ordered PbSe0.5Te0.5 [R-3m, #166]; AM05 (remark: doubtful: it includes the strain energy of another functional's geometry); configurational energy (Imma ordering taken as zero): -13.31 meV/atom